| crystal | symmetry | system | theory | volume per atom [Å³ per atom] |
|---|---|---|---|---|
| In₇N₂P₄As | No. 160 | under uniaxial strain of -0.75% in the [11-20] direction | r2SCAN+D4 | 22.8 |
| intermetallic PtCd | No. 129 | - | r2SCAN+SOC | 17.5 |
| Ba₃MgGe₂ (barium magnesium germanide) | No. 224 | - | PET-OMAD-S (machine-learned potential) | 37.4 |
| Ag₂HgSiSe₃Te | No. 8 | ε_biax = +1.5% in the (001) plane | LDA | 25.9 |